crystal & case & functional & remark & result \\
\hline
non-crystalline InGaZnO4 formed by cooling at 270 kelvin per picosecond & O atom (bonded to 3 In; 3.17 Å from the defect) at an O vacancy holding two H (charge 0; as two H on metals; the missing O was bonded to 2 In, 1 Ga and 1 Zn; nearest metals Ga at 1.8 Å, In at 2.2 Å, In at 2.3 Å, Zn at 2.3 Å and In at 3.6 Å) & HSE06 on r²SCAN geometries & such values missed their lab check; a learned potential made the glass & NQCC C_Q for ¹⁷O 4.95 MHz \\
a-InGaO (In:Ga = 3:1) & O atom (bonded to 1 In and 2 Ga; 2.64 Å from the defect) at interstitial H (charge +1; as a hydroxyl; nearest metals In at 2.4 Å, Ga at 2.6 Å, In at 2.7 Å, In at 2.9 Å and Ga at 3.2 Å) & HSE06 on r²SCAN geometries & such values missed their lab check; a learned potential made the glass & NQCC C_Q for ¹⁷O 6.46 MHz \\
amorphous indium gallium zinc oxide with an atomic ratio of In:Ga:Zn = 1:3:2 & O atom (bonded to 2 In and 1 Ga; 3.81 Å from the defect) at an O vacancy holding one H (charge +1; as H on metal; the missing O was bonded to 1 In and 2 Ga; nearest metals Ga at 1.9 Å, Ga at 1.9 Å, In at 2.7 Å, Zn at 3.4 Å and In at 3.5 Å) & DFT-r2SCAN & such values missed their lab check; a learned potential made the glass & NQCC C_Q for ¹⁷O 5.89 MHz; quadrupolar asymmetry 0.36 \\
amorphous In-Ga oxide (In:Ga = 1:1) & O atom (bonded to 2 In and 1 Ga; 3.15 Å from the defect) at an O vacancy holding two H (charge 0; as two H on metals; the missing O was bonded to 2 In and 1 Ga; nearest metals Ga at 1.9 Å, In at 2.1 Å, In at 2.2 Å, Ga at 3.6 Å and In at 3.7 Å) & LAK on r²SCAN geometries & such values missed their lab check; a learned potential made the glass & NQCC C_Q for ¹⁷O 4.71 MHz \\
amorphous indium gallium zinc oxide with an atomic ratio of In:Ga:Zn = 2:2:1 & O atom (bonded to 3 In and 1 Ga at 1.87 to 2.44 Å), defect-free, melt-quenched sample 4 & LAK on r²SCAN geometries & such values missed their lab check; a learned potential made the glass & NQCC C_Q for ¹⁷O 2.45 MHz \\
amorphous Ga2O3 & O atom (neighbours Ga at 1.84 Å (which has 4 O), Ga at 1.90 Å (5 O), Ga at 1.91 Å (5 O); 3.94 Å from the defect) at an O vacancy holding two H (charge 0; as two H on metals; the missing O was bonded to 3 Ga; nearest metals Ga at 1.7 Å, Ga at 1.9 Å, Ga at 2.1 Å, Ga at 2.9 Å and Ga at 3.2 Å) & HSE06 on r²SCAN geometries & such values missed their lab check; a learned potential made the glass & NQCC C_Q for ¹⁷O 6.12 MHz; quadrupolar asymmetry 0.74 \\
amorphous indium gallium zinc oxide with an atomic ratio of In:Ga:Zn = 5:1:6 & O atom (bonded to 2 In, 1 Ga and 1 Zn; 3.97 Å from the defect) at an O vacancy holding two H (charge 0; as two H on metals; the missing O was bonded to 1 In and 3 Zn; nearest metals Zn at 1.9 Å, Zn at 1.9 Å, In at 2.1 Å, Zn at 2.2 Å and In at 3.6 Å) & DFT-r2SCAN & such values missed their lab check; a learned potential made the glass & NQCC C_Q for ¹⁷O 3.38 MHz; quadrupolar asymmetry 0.55 \\
amorphous In-Ga-Zn oxide (In:Ga:Zn = 10:1:1) & O atom (bonded to 3 In; 3.59 Å from the defect) at an O vacancy (charge 0; the missing O was bonded to 3 In; nearest metals In at 1.7 Å, In at 2.1 Å, In at 2.1 Å, In at 3.1 Å and In at 3.6 Å) & DFT-r2SCAN & such values missed their lab check; a learned potential made the glass & NQCC C_Q for ¹⁷O 3.81 MHz; quadrupolar asymmetry 0.36 \\
amorphous indium gallium zinc oxide with an atomic ratio of In:Ga:Zn = 2:1:1 & O atom (bonded to 2 In and 1 Ga; 2.52 Å from the defect) at an O vacancy holding one H (charge +1; as H on metal; the missing O was bonded to 1 In, 1 Ga and 2 Zn; nearest metals In at 1.9 Å, Zn at 2.0 Å, Zn at 2.1 Å, Ga at 2.2 Å and Ga at 3.6 Å) & HSE06 on r²SCAN geometries & such values missed their lab check; a learned potential made the glass & NQCC C_Q for ¹⁷O -4.15 MHz \\